Crystal; Symmetry; Method; Magnetisation [T]
Ba₂VOF₆; Cc; r²SCAN+U; 0.076